First-principles data

- Ir(C5H7O2)(CO)₂ adsorbed on Ir(111) with 15.5 preadsorbed Zn per nm², 1.61 nm² cell, acac: acetylacetonate: optB88-vdW//rev-vdW-DF2 (remark: the same calculation in rev-vdW-DF2 missed its lab check on clean surfaces; it binds differently on the clean surface) adsorption energy difference from the bare surface (positive if weaker) 1.91 eV